Simulation summary

rhombohedral Ba2AuN (space group R3m) by mBEEF → electron effective mass m* 0.45 mₑ
zinc blende ZnO, [001]–[110] shear strain: +2.25% by PBEsol+D3(BJ) → E_strained − E_unstrained 1.150 meV atom⁻¹, shearing stress (τ) 1.379 GPa
tetragonal Mg3Co2Ga (space group P4/mmm) by HSE06 (remark: doubtful: it relaxed to a cell whose proportions differ from the given one's by over 8%) → theoretical electronic band gap 0.00 eV
rutile GeO2 (space group P42/mnm), -1.5% (110) biaxial strain by TPSSh → theoretical direct band gap 3.429 eV [measured: unstrained GeO2 (rutile, P42/mnm): band gap = 4.68 eV]
BaSb2Al2O7 (space group R32), -1.2% uniaxial strain along [11-20] by HSE06 → theoretical electronic band gap 4.43 eV
rhombohedral Lu2CCl2 (space group R-3m) by HSE06+D3(BJ) → volume 19.7 Å³/atom
Ga3PSb2 (space group P3m1) by PET-OMAD-S (machine-learned potential) → heat of formation -0.15 eV atom⁻¹
HfAs2O6F2 (space group P-3m1) by SevenNet-l3i5+D3(BJ) (machine-learned potential) → frequency of the lowest Γ-point optical mode (negative values denote imaginary frequencies) -45.70 cm⁻¹